Crystal  Space group  Functional  Formation energy per atom [eV per atom]
CeTh₂O₆  P-3m1  r2SCAN meta-GGA  -4.0
ScAlO₃  R-3  r2SCAN meta-GGA  -3.5
Li₂BeSiTe₄  I-4  r2SCAN meta-GGA  -0.6
Li₆(SO₄)₂S  C2  r2SCAN meta-GGA  -1.9